Calculated properties

BaCaMgSbAs (space group Cmc21) was studied in r2SCAN+rVV10, where its √⟨u²⟩ per Cartesian component for Ba at 0 K equals 0.042 angstrom, its √⟨u²⟩ per Cartesian component for Ca at 0 K equals 0.054 angstrom, its √⟨u²⟩ per Cartesian component for Mg at 0 K equals 0.060 angstrom, its √⟨u²⟩ per Cartesian component for Sb at 0 K equals 0.040 angstrom and its √⟨u²⟩ per Cartesian component for As at 0 K equals 0.044 angstrom.
NiMoF6 (space group R-3) was studied in r2SCAN+U, where its √⟨u²⟩ per Cartesian component for Ni at 0 K equals 0.041 angstrom, its √⟨u²⟩ per Cartesian component for Mo at 0 K equals 0.035 angstrom and its √⟨u²⟩ per Cartesian component for F at 0 K equals 0.065 angstrom.
pyrite-type palladium diarsenide was studied in r2SCAN, where its √⟨u²⟩ per Cartesian component for Pd at 0 K equals 0.033 angstrom and its √⟨u²⟩ per Cartesian component for As at 0 K equals 0.037 angstrom.
Within r2SCAN+U, MgTiW(PO4)3 (space group Cc) is found to have a √⟨u²⟩ per Cartesian component for Mg at 0 K of 0.059 angstrom, a √⟨u²⟩ per Cartesian component for Ti at 0 K of 0.040 angstrom, a √⟨u²⟩ per Cartesian component for W at 0 K of 0.028 angstrom, a √⟨u²⟩ per Cartesian component for P at 0 K of 0.039 angstrom and a √⟨u²⟩ per Cartesian component for O at 0 K of 0.059 angstrom.
Fe6 Ge6 Mn1 (space group P6/mmm) was studied in r2SCAN, where its √⟨u²⟩ per Cartesian component for Mn at 0 K equals 0.059 angstrom, its √⟨u²⟩ per Cartesian component for Fe at 0 K equals 0.039 angstrom and its √⟨u²⟩ per Cartesian component for Ge at 0 K equals 0.040 angstrom.
H3 O9 P3 Sc2 (space group P6₃/m) was studied in r2SCAN, where its √⟨u²⟩ per Cartesian component for Sc at 0 K equals 0.047 angstrom, its √⟨u²⟩ per Cartesian component for H at 0 K equals 0.133 angstrom, its √⟨u²⟩ per Cartesian component for P at 0 K equals 0.047 angstrom and its √⟨u²⟩ per Cartesian component for O at 0 K equals 0.068 angstrom.
Ba3 Pt1 S2 (space group Immm) was studied in r2SCAN+rVV10, where its √⟨u²⟩ per Cartesian component for Ba at 0 K equals 0.040 angstrom, its √⟨u²⟩ per Cartesian component for Pt at 0 K equals 0.040 angstrom and its √⟨u²⟩ per Cartesian component for S at 0 K equals 0.057 angstrom.
Within r2SCAN, Ru2 Si2 Y1 (space group I4/mmm) is found to have a √⟨u²⟩ per Cartesian component for Y at 0 K of 0.040 angstrom, a √⟨u²⟩ per Cartesian component for Ru at 0 K of 0.032 angstrom and a √⟨u²⟩ per Cartesian component for Si at 0 K of 0.045 angstrom.
V3AlC2 (space group P63/mmc) was studied in r2SCAN, where its √⟨u²⟩ per Cartesian component for V at 0 K equals 0.035 angstrom, its √⟨u²⟩ per Cartesian component for Al at 0 K equals 0.050 angstrom and its √⟨u²⟩ per Cartesian component for C at 0 K equals 0.049 angstrom.
Sr₂GeO₄ (strontium orthogermanate) (space group Fddd) was studied in r2SCAN, where its √⟨u²⟩ per Cartesian component for Sr at 0 K equals 0.041 angstrom, its √⟨u²⟩ per Cartesian component for Ge at 0 K equals 0.037 angstrom and its √⟨u²⟩ per Cartesian component for O at 0 K equals 0.061 angstrom.
O9 Ti3 V2 (space group C2/c) was studied in r2SCAN+U, where its √⟨u²⟩ per Cartesian component for Ti at 0 K equals 0.040 angstrom, its √⟨u²⟩ per Cartesian component for V at 0 K equals 0.038 angstrom and its √⟨u²⟩ per Cartesian component for O at 0 K equals 0.053 angstrom.
GdCuO2 (space group P63/mmc) was studied in r2SCAN, where its √⟨u²⟩ per Cartesian component for Gd at 0 K equals 0.034 angstrom, its √⟨u²⟩ per Cartesian component for Cu at 0 K equals 0.050 angstrom and its √⟨u²⟩ per Cartesian component for O at 0 K equals 0.056 angstrom.
RbBe2PH2 (space group Cmcm) was studied in r2SCAN, where its √⟨u²⟩ per Cartesian component for Rb at 0 K equals 0.055 angstrom, its √⟨u²⟩ per Cartesian component for Be at 0 K equals 0.071 angstrom, its √⟨u²⟩ per Cartesian component for P at 0 K equals 0.055 angstrom and its √⟨u²⟩ per Cartesian component for H at 0 K equals 0.137 angstrom.
Ca4 S5 Sr1 (space group C2/m) was studied in r2SCAN, where its √⟨u²⟩ per Cartesian component for Sr at 0 K equals 0.041 angstrom, its √⟨u²⟩ per Cartesian component for Ca at 0 K equals 0.051 angstrom and its √⟨u²⟩ per Cartesian component for S at 0 K equals 0.052 angstrom.
AlSbO4 (space group Cmmm) was studied in r2SCAN, where its √⟨u²⟩ per Cartesian component for Al at 0 K equals 0.042 angstrom, its √⟨u²⟩ per Cartesian component for Sb at 0 K equals 0.027 angstrom and its √⟨u²⟩ per Cartesian component for O at 0 K equals 0.050 angstrom.
half-Heusler ScAuSn was studied in r2SCAN, where its √⟨u²⟩ per Cartesian component for Sc at 0 K equals 0.045 angstrom, its √⟨u²⟩ per Cartesian component for Au at 0 K equals 0.032 angstrom and its √⟨u²⟩ per Cartesian component for Sn at 0 K equals 0.035 angstrom.